Calculated properties

## transition state for diffusion of H into the Al-terminated γ-TiAl(110) surface, indices of the four-atom cell, the most weakly bound atom of an adsorbed layer of 10.2 H atoms/nm² (7 per cell), with the others left on the surface, between its most stable site up to 2.15 Å deep and that 2.15 to 5 Å deep
rev-vdW-DF2 results
largest displacement of a host atom (in the cell, from all its H atoms together): 0.13 Å
strain energy of the host lattice (in the cell, from all its H atoms together): 0.23 eV

## atomic Cl on the Si-terminated C49-TiSi2(021) surface, axes a < c < b, 1.2 Cl atoms/nm², most stable site
rev-vdW-DF2 results
remark: the real surface would probably be partly covered by its own adatoms
largest displacement of a host atom: 0.32 Å
strain energy of the host lattice: 0.20 eV

## subsurface interstitial P under the Si-terminated tetragonal WSi2(112) surface, 1.2 P atoms/nm², most stable site 2.15 to 4.3 Å deep
rev-vdW-DF2 results
remark: metastable, as a structure with a displaced host atom lies over 1 eV lower
largest displacement of a host atom: 1.09 Å
strain energy of the host lattice: 5.13 eV

## B in-diffusion saddle point at the (110)-oriented Rh surface, B coverage 1.6 atoms/nm², between the most stable surface site and the most stable subsurface site up to 2.15 Å deep
rev-vdW-DF2 results
largest displacement of a host atom: 0.92 Å
strain energy of the host lattice: 1.24 eV

## subsurface interstitial Si under the Al-terminated Al3Ti(110) surface, 1.4 Si atoms/nm², most stable site up to 2.15 Å deep
rev-vdW-DF2 results
remark: metastable, as a structure with a displaced host atom lies over 1 eV lower
largest displacement of a host atom: 1.13 Å
strain energy of the host lattice: 2.75 eV

## interstitial N in the subsurface of Ni/Si-terminated NiSi(010), with b < a < c, 5.2 N/nm² adsorbed layer (3 per cell), its most weakly bound atom at the lowest-energy site at depths up to 2.15 Å, the rest of the layer staying on the surface
rev-vdW-DF2 results
largest displacement of a host atom (in the cell, from all its N atoms together): 0.85 Å
strain energy of the host lattice (in the cell, from all its N atoms together): 1.94 eV

## atomic H on the Si-terminated hexagonal MoSi2(10-11) surface, 1.4 H atoms/nm², most stable site
rev-vdW-DF2 results
largest displacement of a host atom: 0.32 Å
strain energy of the host lattice: 0.21 eV

## transition state for P penetration into the Si-terminated NbSi2(10-12) surface, P coverage 1.0 atoms/nm², between the most stable surface site and the most stable subsurface site up to 2.15 Å deep
rev-vdW-DF2 results
remark: the saddle leads to a state with a displaced host atom
largest displacement of a host atom: 1.19 Å
strain energy of the host lattice: 3.39 eV

## atomic S on the Si-terminated MnP-type RhSi(011) surface, b<a<c axes, S at 1.3 atoms per nm², energetically preferred site
rev-vdW-DF2 results
largest displacement of a host atom: 0.30 Å
strain energy of the host lattice: 0.30 eV

## subsurface S interstitial at the Si-terminated Mo3Si(110) surface, areal sulfur concentration 1.5 nm⁻², lowest-energy configuration with the atom in the first 2.15 Å below the surface
rev-vdW-DF2 results
remark: a host atom moved far off its site; metastable, as a structure with a displaced host atom lies lower
largest displacement of a host atom: 1.46 Å
strain energy of the host lattice: 3.93 eV

## transition state for S penetration into the Si-terminated PtSi(011) surface, b < a < c, 1.3 × 10¹⁴ cm⁻² S, between the most stable sites down to 2.37 Å and from 2.37 to 4.73 Å below the surface
rev-vdW-DF2 results
remark: the saddle leads to a state with a displaced host atom
largest displacement of a host atom: 1.70 Å
strain energy of the host lattice: 4.83 eV

## saddle point for O migration into the Co/Si-terminated (110) surface of CoSi2, weakest-bound O_ads of 4 per cell (4.9 atoms nm⁻²), between its minimum-energy sites on the surface and in the first 2.15 Å below, coadsorbates staying on the surface
rev-vdW-DF2 results
largest displacement of a host atom (in the cell, from all its O atoms together): 0.61 Å
strain energy of the host lattice (in the cell, from all its O atoms together): 2.53 eV